First-principles data

LaEr2NC2 [P-3m1]
functional: HSE06
mean atomic volume: 16.8 Å3/atom